Calculated properties

Within transition-state theory with Eckart tunneling on ωB97M-V//ωB97X-D3(BJ), the gas-phase proton-transfer reaction Ni(CH2CHCH2)2 + CH3OH → Ni(CH2CHCH2)(CH3O) + CH3CHCH2 (remark: this method missed its lab check on rates; part of the path wasn't followed, so the barrier may be higher) is found to have a common logarithm of the limiting high-pressure reaction probability per collision at 100 °C of -12.1, a common logarithm of the limiting high-pressure reaction probability per collision at 200 °C of -10.6, a common logarithm of the limiting high-pressure reaction probability per collision at 300 °C of -9.5 and a common logarithm of the limiting high-pressure reaction probability per collision at 400 °C of -8.8.
The reaction AlHMe2 → AlMe2* + H* (AlHMe2 = hydridodimethylaluminium) on bare Cu(111) surface (supercell area 0.88 nm², p_gas = 10 Pa) was studied in transition-state theory on r2SCAN+rVV10 (remark: this method missed its lab check on sticking probabilities; no saddle was found), where its log10 of the reactive sticking coefficient at 250 °C equals 0.0.
Within transition-state theory with Eckart tunneling on ωB97M-V//ωB97X-D3(BJ), the gas-phase ligand exchange Ru(Me-amd)2(CO)2 + AlH3 → RuH(Me-amd)(CO)2 + AlH2(Me-amd) (Me-amd: N,N'-dimethylacetamidinate) (remark: not checked against measurements; in ωB97M-V at 300 °C it's limited by collisions, so only an upper bound; one step's saddle wasn't found in DFT; overstated, as the saddle lies below the reactants) is found to have a common logarithm of the limiting high-pressure reaction probability per collision at 100 °C of 0.0, a common logarithm of the limiting high-pressure reaction probability per collision at 200 °C of 0.0, a common logarithm of the limiting high-pressure reaction probability per collision at 300 °C of 0.0 and a common logarithm of the limiting high-pressure reaction probability per collision at 400 °C of -0.1.
the gas-phase proton-transfer reaction Al(CH3)2Cl + CH3OH → Al(CH3O)(CH3)Cl + CH4 was studied in transition-state theory with Eckart tunneling on ωB97M-V//ωB97X-D3(BJ) (remark: this method missed its lab check on rates; overstated, as the saddle lies below the reactants), where its common logarithm of the limiting high-pressure reaction probability per collision at 100 °C equals -2.6, its common logarithm of the limiting high-pressure reaction probability per collision at 200 °C equals -3.2, its common logarithm of the limiting high-pressure reaction probability per collision at 300 °C equals -3.5 and its common logarithm of the limiting high-pressure reaction probability per collision at 400 °C equals -3.7.
the vapor-phase conversion of HfCl4 and Si2H6 into HfHCl3 and SiH3SiH2Cl by exchange of ligands was studied in transition-state theory with Eckart tunneling on ωB97M-V//ωB97X-D3(BJ) (remark: not checked against measurements), where its common logarithm of the limiting high-pressure reaction probability per collision at 100 °C equals -20.8, its common logarithm of the limiting high-pressure reaction probability per collision at 200 °C equals -17.5, its common logarithm of the limiting high-pressure reaction probability per collision at 300 °C equals -15.3 and its common logarithm of the limiting high-pressure reaction probability per collision at 400 °C equals -13.8.
The reaction [C4H10O3Si]H* + HfCl4 → [C4H10O3Si]HfCl3* + HCl at a full inhibitor layer of butyltrihydroxysilane (bound by Si(nBu)(OH)3 + NH2* → SiC4H11O3* + NH3; 3.4 per nm²), less one molecule per cell, on a-Si3N4 surface bearing 4.3 NH2 groups and 4.3 NH groups per nm² (supercell area 1.16 nm², p_gas = 10 Pa) was studied in transition-state theory on r2SCAN+rVV10 (remark: not checked against measurements; its edge-sharing tetrahedra may be unusually reactive; no saddle was found; one patch of a glass that a learned potential made; the products lie above the transition state; the reference layer relaxed to a lower form; the slab has a lower form; with estimated vibrations), where its log10 of the reactive sticking coefficient at 250 °C equals 0.0.
Within transition-state theory on rev-vdW-DF2//r2SCAN+rVV10, the reaction O-H* + MoCl5 → O-MoCl4* + HCl at a full inhibitor layer of bis(dimethylamino)dimethylsilane (bound by SiMe2(NMe2)2 + H* → SiC4H12N* + C2H7N; 3.1 per nm²), less one molecule per cell, on amorphous Ta2O5 with 4.7×10¹⁴ OH/cm² (supercell area 1.27 nm², p_gas = 10 Pa) (remark: not checked against measurements; an unconfirmed saddle; one patch of a glass that a learned potential made; other bonds change too; the slab has a lower form; with estimated vibrations) is found to have a log10 of the reactive sticking coefficient at 400 °C of -2.4.
Within transition-state theory on HSE06-D3(BJ)//r2SCAN+rVV10, the reaction MoCl5 → MoCl4* + Cl* (opening one of the surface's Si-O bonds) on dried amorphous SiO2 with 1.4 × 10¹⁴ free OH/cm² and strained, exposed surface Si (supercell area 1.45 nm², p_gas = 10 Pa) (remark: r2SCAN+rVV10 missed its lab check on sticking probabilities; an upper limit; no saddle was found; one patch of a glass that a learned potential made; the slab has a lower form) is found to have a log10 of the reactive sticking coefficient at 250 °C of 0.0.
Within transition-state theory with Eckart tunneling on ωB97M-V//ωB97X-D3(BJ), the gas-phase oxidative addition Ru(CH2CHCHCH2)(CO)2 + Si2H6 → Ru(CH2CHCHCH2)(SiH3)2(CO)2 (remark: this method missed its lab check on rates; overstated, as the saddle lies below the reactants; may be far slower at low pressure) is found to have a common logarithm of the limiting high-pressure reaction probability per collision at 100 °C of -3.1, a common logarithm of the limiting high-pressure reaction probability per collision at 200 °C of -3.7, a common logarithm of the limiting high-pressure reaction probability per collision at 300 °C of -4.1 and a common logarithm of the limiting high-pressure reaction probability per collision at 400 °C of -4.3.
Within transition-state theory with Eckart tunneling on ωB97M-V//ωB97X-D3(BJ), the vapor-phase conversion of Ni(CH2CHCH2)2 and Si2H6 into NiH(CH2CHCH2) and CH2CHCH2SiH2SiH3 by exchange of ligands (remark: not checked against measurements) is found to have a common logarithm of the limiting high-pressure reaction probability per collision at 100 °C of -16.1, a common logarithm of the limiting high-pressure reaction probability per collision at 200 °C of -12.8, a common logarithm of the limiting high-pressure reaction probability per collision at 300 °C of -11.3 and a common logarithm of the limiting high-pressure reaction probability per collision at 400 °C of -10.4.
the gas-phase protolysis WF6 + HCOOH → W(HCOO)F5 + HF was studied in transition-state theory with Eckart tunneling on ωB97M-V//ωB97X-D3(BJ) (ωB97X-V for some structures) (remark: this method missed its lab check on rates), where its common logarithm of the limiting high-pressure reaction probability per collision at 100 °C equals -13.4, its common logarithm of the limiting high-pressure reaction probability per collision at 200 °C equals -11.6, its common logarithm of the limiting high-pressure reaction probability per collision at 300 °C equals -10.4 and its common logarithm of the limiting high-pressure reaction probability per collision at 400 °C equals -9.5.
Within transition-state theory on r2SCAN+rVV10, the reaction MoF6 → MoF5* + F* at a full inhibitor layer of bis(dimethylamino)dimethylsilane (bound by SiMe2(NMe2)2 + H* → SiC4H12N* + C2H7N; 1.8 per nm²) on amorphous Al2O3 with 7.2×10¹⁴ OH/cm² (supercell area 1.11 nm², p_gas = 10 Pa) (remark: not checked against measurements; from a constrained structure, not a true saddle; one patch of a glass that a learned potential made; other bonds change too; the slab has a lower form; the top may be a constrained point on the way into the layer; with estimated vibrations) is found to have a log10 of the reactive sticking coefficient at 400 °C of -2.1.
the gas-phase silylation reaction ScBr3 + Si2H6 → Sc(SiH3)Br2 + SiH3Br was studied in transition-state theory with Eckart tunneling on ωB97M-V//ωB97X-D3(BJ) (remark: not checked against measurements), where its common logarithm of the limiting high-pressure reaction probability per collision at 100 °C equals -18.8, its common logarithm of the limiting high-pressure reaction probability per collision at 200 °C equals -15.9, its common logarithm of the limiting high-pressure reaction probability per collision at 300 °C equals -14.0 and its common logarithm of the limiting high-pressure reaction probability per collision at 400 °C equals -12.6.
The reaction [C4H9S]* + TiCl4 → Cl* + [C4H9S]TiCl3 at a full inhibitor layer of butanethiol (bound by BuSH → C4H9S* + ½ H2; 5.6 per nm²), less one molecule per cell, on bare TiN(100) surface (supercell area 1.78 nm², p_gas = 10 Pa) was studied in transition-state theory on rev-vdW-DF2//r2SCAN+rVV10 (remark: not checked against measurements; from a constrained structure, not a true saddle; the reference layer relaxed to a lower form; with estimated vibrations), where its log10 of the reactive sticking coefficient at 250 °C equals -14.4.
the gas-phase reaction Hf(CH3)2Cp2 + cyclo[OSiH2OSiH2] → Hf(OSiH2OSiH2CH3)(CH3)Cp2 (second reactant: a molecular model of a siloxane ring of two Si; surface modeled: silica) was studied in transition-state theory with Eckart tunneling on ωB97M-V//ωB97X-D3(BJ) (remark: not checked against measurements; overstated, as the saddle lies below the reactants), where its common logarithm of the limiting high-pressure reaction probability per collision at 100 °C equals -7.7, its common logarithm of the limiting high-pressure reaction probability per collision at 200 °C equals -7.6, its common logarithm of the limiting high-pressure reaction probability per collision at 300 °C equals -7.5 and its common logarithm of the limiting high-pressure reaction probability per collision at 400 °C equals -7.4.
The reaction MoCl5 → MoCl4* + Cl* at a full inhibitor layer of pyridine (bound by pyridine → C5H4N* + ½ H2; 4.6 per nm²), less one molecule per cell, on bare Mo(110) (1.54 nm² cell, gas at 10 Pa) was studied in transition-state theory on optB88-vdW//r2SCAN+rVV10 (remark: not checked against measurements; an upper limit; with estimated vibrations), where its log10 of the reactive sticking coefficient at 400 °C equals -0.1.